Simulation summary

Ga8N3P3Sb2 (P1, no. 1) by r2SCAN -> density of states within about 0.4 eV of the Fermi level 0.088 states/eV per atom
ScHf4Rh5 (P4/mmm, no. 123), (110)-oriented surface, 4.6 Å thick film by LDA (remark: doubtful: it includes the strain energy of another functional's geometry) -> surface energy 1.94 J/m2
PtCu3 (I4/mmm, no. 139), gold-for-copper substitution (Au_Cu) (site 2 of 2), on 1 of 24 sublattice sites by optB88-vdW -> density of states within about 0.4 eV of the Fermi level 0.351 states/eV per atom
BaCuAs (I41md), P substituting for As, 1 in 10 by r2SCAN -> substitution energy 0.09 eV
Pt3Pd2Ga (C2/m, no. 12), (010)-oriented surface, 12.5 Å thick film by HSE06 (remark: doubtful: it includes the strain energy of another functional's geometry) -> surface energy 1.75 J/m2
Ti5RuFe4 (P4/mmm), (110) surface, 6.3 Å film by r2SCAN (remark: doubtful) -> density of states within about 0.2 eV of the Fermi level 0.859 states/eV per atom, spin polarisation near the Fermi level -23.04 %, largest spin moment on one atom 2.502 μB
YPSe4 (P-1, no. 2), sulfur-for-selenium substitution (S_Se) (site 1 of 4), on 1 of 16 sublattice sites by r2SCAN+D3(BJ) -> lattice constant a 6.643 Å, lattice constant b 6.830 Å, lattice constant c 7.102 Å, mean distance from the doped site to its nearest neighbour 2.067 Å, change in volume per atom -1.100 %
BaAgSn (P2_13, no. 198), (001)-oriented surface, 7.3 Å thick film by HISS -> ionization potential 2.56 eV
Y2GaSi2, (100) film, about 8 Å thick (on the ordered crystal's own axes), with La for the outermost Y by r2SCAN -> work function 2.77 eV
La2Pd3TiSn4 (C222, no. 21) by r2SCAN+SOC -> density of states within about 0.4 eV of the Fermi level 0.500 states/eV per atom
Ag7AuSn (Imm2) by PBEsol -> volume 17.3 Å³/atom
InCuFe2Se4 (I-42m), Cd substituting for In, 1 in 4 by HSE06 (remark: doubtful) -> net spin moment of the cell 0.000 μB, largest spin moment on one atom 3.507 μB